Simulation summary

crystal; system; functional; remark; result
La/Ta co-doped tetragonal ZrO2 (P42/nmc) with 3.12% La and 3.12% Ta on the cation sites; relaxed lattice parameters and positions (zero stress), one Zr30LaTaO64 SQS, no configurational averaging; r2SCAN+rVV10; not checked against measurements; calculated VBM–CBM gap (counting any defect levels) 4.4 eV
clean (2 × 1) Si(001) surface; "band of the twist of SiH2 bonded to Ge and Si (mixed with the rock of SiH3 bonded to Si; one mode per cell) at the reacting site after the step Si2H6(g) → Si2H5* + H* (at neighbouring atoms of two dimers in one row (bare Si and bare Ge)), A_cell = 2.4 nm²"; rev-vdW-DF2; "not checked against measurements; the product may have lower forms"; surface-normal component of the infrared intensity per cell 5.3 km/mol